Simulation summary

compound, space group, theory, result
Ti2Al, No. 194, rMS-RPBEl, volume 17 Å^3/atom
CaRuCuSi2, No. 119, r²SCAN, phonon contribution to the basal-plane electrical resistivity at 300 K 20.07 micro-ohm cm; c-axis electron-phonon resistivity at 300 K 30.13 micro-ohm cm; electron-phonon interaction constant lambda 0.356; mean free path of electrons at 300 K 6.234 nm